First-principles data

crystal  space group  system  functional  remark  me* [m_e]
Sc2GaAl3N6  C2/m  -  PBEsol  doubtful  0.46
orthorhombic Cl1 Cs2 I5 Pb1 Sn1  Pmmm  -  PBE  -  0.15
Y2ScAl3N6  C2/m  -  PBE  doubtful  0.35
orthorhombic Cl2 Cu2 P2 W1  Fmm2  two-dimensional crystal, 1-layer slab  PBE+D3(BJ)  -  2.55
monoclinic H2 Li1 N1 O3  P21/c  two-dimensional crystal, 1-layer slab  r²SCAN  -  2.98
hexagonal germanium(IV) oxide  P6322  -  AM05  -  0.46
trigonal Al1 As1 Ga2 P2  P3m1  -  SCAN  -  0.12
monoclinic Al3 N6 Sc2 Y1  P2/m  -  PBE  -  0.30